DFT results

[r²SCAN] LuAsO4 in I41/amd: CBM effective mass = 0.42 m₀
[r²SCAN] Na5Li3Te4 in P-43m: CBM effective mass = 0.25 m₀
[TPSS] zinc-blende AlP in F-43m: CBM effective mass = 0.32 m₀
[PBE] Ga2AlAs3 in I-4m2: CBM effective mass = 0.06 m₀
[PBEsol] Cs3RbH4 in Pm-3m: CBM effective mass = 0.47 m₀
[optB88-vdW] MgZnSe2 in R3m: CBM effective mass = 0.12 m₀
[r²SCAN] SiS2 in P41212: CBM effective mass = 0.62 m₀
[PBEsol] NaNbS2 in P63/mmc, -1.5% uniaxial strain along [0001]: CBM effective mass = 0.56 m₀
[rSCAN] 3C-SiC, +0.8% uniaxial deformation along [110] (remark: doubtful: differences from other cells or methods may come from unequal k-meshes, smearings or other settings): CBM effective mass = 0.30 m₀; vs measured: unstrained SiC (cubic, F-43m): electron mass = 0.345 m_e (average mass at X valley)
[LDA (VWN)] half-Heusler VCoSn: CBM effective mass = 0.39 m₀
[TASK] greenockite (CdS): CBM effective mass = 0.22 m₀; vs measured: electron mass = 0.21 m_e (average weighted mass)
[PBEsol] α-Zr2N2S, under biaxial strain of +1% in the (0001) plane: CBM effective mass = 0.44 m₀